Formula  Symmetry  Case  Method  Q_Bader(Er), q = +1 [e]
zinc-blende ZnS  F-43m  Er on Zn's site  r²SCAN  1.92